Computed values

Q: What does DFT-r2SCAN give for an added carbon atom in amorphous Ta₄N (one cell, lowest-energy site, Ta neighbor distances 2.14, 2.16, 2.21, 2.24, 2.27, 2.30 Å, no zero-point correction) (remark: not checked against measurements; the glass itself settled at a site, which makes this unsure; a learned potential made the glass)?
A: The solution energy at the most stable site per atom, relative to diamond is -1.75 eV.

Q: What does RPBE on rescaled r²SCAN geometries give for an added boron atom in amorphous TiSi (in one cell, at the most stable site, with nearby atoms Si 2.11, Si 2.15, Si 2.19, Ti 2.30, Ti 2.32, Si 2.37, Ti 2.39, Ti 2.47, Ti 2.77 Å away, without zero-point energy) (remark: not checked against measurements; a learned potential made the glass)?
A: The ΔE_sol per atom at the most stable site, referenced to α-B (rhombohedral) is -0.69 eV.